DFT results

We ran PBE on Sn substituting for Mn in InMnO3 (P63/mmc) (12.5% Sn substitution) (remark: not the ground state) and found that its D(E) averaged from about 0.4 eV below to about 0.4 eV above EF is 0.167 states/eV per atom, its spin polarization near EF is 38.65 %, its total spin moment per cell is 28.11 μB and its largest atomic spin magnetic moment is 3.776 μB. When Ga substituting for Al in Ni12Al2BiSb (Fmm2) (1 in 4) is calculated with r2SCAN, the D(E) averaged from about 0.4 eV below to about 0.4 eV above EF is 0.785 states/eV per atom. When Bi substituting for Te (next to 1 Mo and 2 Re) in MoReS2Te2 (Imm2) (1 of 8 replaced) is calculated with r2SCAN, the D(E) averaged from about 0.4 eV below to about 0.4 eV above EF is 0.362 states/eV per atom. We ran rev-vdW-DF2 on Zr3VC4 (Pm-3m) and found that its D(E) averaged from about 0.4 eV below to about 0.4 eV above EF is 0.389 states/eV per atom. We ran rVV10 on a neutral Sb vacancy defect (5-fold site) in AgTa2Sb3 (P-4m2) (24-atom supercell) and found that its D(E) averaged from about 0.4 eV below to about 0.4 eV above EF is 0.598 states/eV per atom. When NaAgSc2Te4 (P4/mmm) is calculated with MS2, the D(E) averaged from about 0.4 eV below to about 0.4 eV above EF is 0.268 states/eV per atom. When Heusler Ni2MnSn is calculated with LAK, the D(E) averaged from about 0.4 eV below to about 0.4 eV above EF is 0.555 states/eV per atom, the spin polarization near EF is -37.63 % and the largest atomic spin magnetic moment is 3.870 μB. When CoAl3 (Pm-3m) is calculated with PBE, the D(E) averaged from about 0.4 eV below to about 0.4 eV above EF is 0.401 states/eV per atom. We ran PBE on a (11-20) slab of nickeline (NiAs) (3.6 Å thick layer) and found that its D(E) averaged from about 0.4 eV below to about 0.4 eV above EF is 0.514 states/eV per atom. When zincblende SnGe is calculated with PW91, the D(E) averaged from about 0.4 eV below to about 0.4 eV above EF is 0.079 states/eV per atom. We ran r2SCAN on a neutral C vacancy defect in CSi9 (I-4m2) (50-atom supercell) and found that its D(E) averaged from about 0.4 eV below to about 0.4 eV above EF is 0.128 states/eV per atom. When a neutral W-on-Te antisite (site 5 of 6) in a sheet of WMo3Se2Te6 (24-atom cell) is calculated with r2SCAN, the D(E) averaged from about 0.4 eV below to about 0.4 eV above EF is 0.263 states/eV per atom. When Zn substituting for Li in LiC6 (Cmmm) (1 of 4 replaced) is calculated with PBEsol, the D(E) averaged from about 0.4 eV below to about 0.4 eV above EF is 0.179 states/eV per atom. When a neutral Se vacancy defect (next to 3 Nb) in NbWSe4 (P-6m2) (24-atom supercell) is calculated with GFN1-xTB (tight binding), the D(E) averaged from about 0.4 eV below to about 0.4 eV above EF is 0.472 states/eV per atom. We ran PBEsol on Au2CuSn3 (P-3m1) and found that its D(E) averaged from about 0.4 eV below to about 0.4 eV above EF is 0.336 states/eV per atom, its GH is 29.94 GPa, its VRH-averaged elastic modulus E is 80.94 GPa, its second-order elastic constant C11 is 117.3 GPa, its second-order elastic constant C12 is 82.05 GPa and its second-order elastic constant C13 is 63.87 GPa. When Ta6C2N (P312) is calculated with LAK, the D(E) averaged from about 0.4 eV below to about 0.4 eV above EF is 0.302 states/eV per atom. When a 2D sheet of MoWTe4 is calculated with rSCAN, the D(E) averaged from about 0.4 eV below to about 0.4 eV above EF is 0.203 states/eV per atom. When a neutral Mg vacancy defect (site 1 of 2) in Mg2Ag3In3 (P-6m2) (24-atom supercell) is calculated with PBE (remark: doubtful), the D(E) averaged from about 0.4 eV below to about 0.4 eV above EF is 0.339 states/eV per atom. When a neutral V-on-Ta antisite in VTaSe4 (P-6m2) (under -0.8% of biaxial strain in the (0001) plane, 24-atom cell) is calculated with PBE+D3(BJ), the D(E) averaged from about 0.4 eV below to about 0.4 eV above EF is 0.540 states/eV per atom, the spin polarization near EF is -13.88 %, the total spin moment per cell is 4.968 μB and the largest atomic spin magnetic moment is 0.921 μB. We ran vdW-DF-cx on Cu2Sb (P4/nmm) (-1.5% biaxial strain in the (001) plane) and found that its D(E) averaged from about 0.4 eV below to about 0.4 eV above EF is 0.292 states/eV per atom. When neutral Ti on the Mo site in TiMoN2 (P63/mmc) (32-atom supercell) is calculated with PBEsol, the D(E) averaged from about 0.4 eV below to about 0.4 eV above EF is 0.550 states/eV per atom. When BaSr2Pt3Sb3 (R32) is calculated with PBEsol, the D(E) averaged from about 0.4 eV below to about 0.4 eV above EF is 0.521 states/eV per atom, the GH is 26.46 GPa, the VRH-averaged elastic modulus E is 70.16 GPa, the highest Gamma-point phonon wavenumber of the calculated cell is 198.2 cm^-1, the BaPtSb–SrPtSb mixing energy (P-6m2 endmembers as reference) is 10.70 meV atom⁻¹ and the Voigt-Reuss-Hill Poisson ratio ν_VRH is 0.326. When Nb substituting for Ti in full-Heusler TiFe2Sn (25% Nb substitution) is calculated with PBE, the D(E) averaged from about 0.4 eV below to about 0.4 eV above EF is 0.493 states/eV per atom, the spin polarization near EF is 31.90 %, the total spin moment per cell is 0.949 μB and the largest atomic spin magnetic moment is 0.172 μB. When a neutral Si vacancy defect (site 2 of 2) in VWSi2C4 (P3m1) (32-atom supercell) is calculated with WC, the D(E) averaged from about 0.4 eV below to about 0.4 eV above EF is 0.329 states/eV per atom. We ran r2SCAN on a neutral W vacancy defect (6-fold site) in W2As3 (C2/m) (30-atom supercell) and found that its D(E) averaged from about 0.4 eV below to about 0.4 eV above EF is 0.370 states/eV per atom. We ran PBEsol on Cl substituting for O (next to 6 Mg) in LiMg6MnO8 (P4/mmm) (1 in 16) and found that its D(E) averaged from about 0.4 eV below to about 0.4 eV above EF is 0.075 states/eV per atom, its spin polarization near EF is 80.13 %, its total spin moment per cell is 8.998 μB and its largest atomic spin magnetic moment is 3.629 μB. We ran GFN1-xTB (tight binding) on Bi substituting for Sn in SnGe7 (R3m) (1 in 4) and found that its D(E) averaged from about 0.4 eV below to about 0.4 eV above EF is 0.136 states/eV per atom. We ran PBEsol on tetragonal ZrAl3 and found that its D(E) averaged from about 0.4 eV below to about 0.4 eV above EF is 0.270 states/eV per atom. When Hf substituting for Ta in BaTa3O6 (R3m) (16.7% Hf substitution) is calculated with RPBE, the D(E) averaged from about 0.4 eV below to about 0.4 eV above EF is 0.334 states/eV per atom. When a neutral vanadium vacancy defect in ZrVP (Pnma) (24-atom supercell) is calculated with r2SCAN, the D(E) averaged from about 0.4 eV below to about 0.4 eV above EF is 0.483 states/eV per atom. When TaSiAs (P4/nmm) is calculated with PBEsol, the D(E) averaged from about 0.4 eV below to about 0.4 eV above EF is 0.238 states/eV per atom. When MgLa2Ni2 (P4/mbm) is calculated with r2SCAN, the D(E) averaged from about 0.4 eV below to about 0.4 eV above EF is 0.726 states/eV per atom.